Calculated properties

Compound	Space group	Functional	Result
Sr₂Pt₃AgGa₄	P-4m2	DFT (r2SCAN)	unscreened Drude plasma frequency ħω_p 4.46 eV; lowest of the three principal unscreened plasma energies 3.29 eV; ħω of the lowest plasmon 12.28 eV; localized surface plasmon resonance quality factor −ε1/ε2 at 633 nm 0.70; solar energy absorption of an opaque layer 32 %; T_lum (film thickness 10 nm) 32 %
Pt₆ZnIn	P4/mmm	DFT (r2SCAN)	unscreened Drude plasma frequency ħω_p 5.58 eV; lowest of the three principal unscreened plasma energies 5.43 eV; ħω of the lowest plasmon 23.25 eV; solar energy absorption of an opaque layer 35 %; T_lum (film thickness 10 nm) 13 %; bandwidth of hyperbolic dispersion 0.00 eV
Lu	P63/mmc	DFT (r2SCAN)	unscreened Drude plasma frequency ħω_p 3.62 eV; lowest of the three principal unscreened plasma energies 3.35 eV; ħω of the lowest plasmon 13.21 eV; solar energy absorption of an opaque layer 48 %; T_lum (film thickness 10 nm) 24 %; bandwidth of hyperbolic dispersion 0.00 eV
La₂Ir₄AlSn₃	P-4m2	DFT (r2SCAN)	unscreened Drude plasma frequency ħω_p 3.63 eV; lowest of the three principal unscreened plasma energies 2.69 eV; ħω of the lowest plasmon 14.52 eV; solar energy absorption of an opaque layer 45 %; T_lum (film thickness 10 nm) 27 %; bandwidth of hyperbolic dispersion 0.00 eV